At the GGA-PBEsol level, calcium fluoride (space group #225) (fluorite structure, (001)[100] shear, other stress components relaxed) (remark: not checked against measurements; in r2SCAN an instability sets in before the peak) shows a shear strain (engineering) at peak stress of 42 %. At the RPBE level, carbon (space group #227) (shear plane (111), shear direction [1-10], remaining stresses zero) (remark: not checked against measurements) shows a shear strain (engineering) at peak stress of 28.9 %. According to r²SCAN, silicon carbide (space group #216) (shear plane (111), shear direction [1-10], remaining stresses zero) (remark: not checked against measurements) has a shear strain (engineering) at peak stress of 35 %. At the RPBE level, gallium nitride (space group #186) (WZ, (0001)[1-100] shear loading, other σ_ij = 0) (remark: not checked against measurements) shows a shear strain (engineering) at peak stress of 33 %.